DFT results

| compound | system | functional | remark | change in initial-state Si 2p binding energy caused by the defect at one atom 2.3 Å from its centre [eV] | initial-state Si 2p core-level shift (CLS) in binding energy due to the defect for a single atom at 2.5 Å from its centre (lower in value of 2 inequivalent sites there) [eV] | defect-induced ΔEB(Si 2p) (initial state, one atom 2.5 Å from the defect center, higher of 2 distinct values there) [eV] | change in initial-state Si 2p binding energy caused by the defect at one atom 2.6 Å from its centre [eV] | change in initial-state Si 2p binding energy caused by the defect at one atom 3.4 Å from its centre [eV] | change in initial-state Si 2p binding energy caused by the defect at one atom 3.8 Å from its centre [eV] |
|---|---|---|---|---|---|---|---|---|---|
| SiO2/Si(001) (model 3) | Si vacancy with added 3 H (charge -1; 3.3 Å into the Si from the interface; nearest its centre are H at 1.1 Å, H at 1.1 Å and H at 1.1 Å) in a stack | PBEsol on HSE06 geometries | atoms' shifts narrowly missed their lab check; one small model of the interface | -0.57 | -1.10 | -0.58 | -0.60 | -0.23 | -0.28 |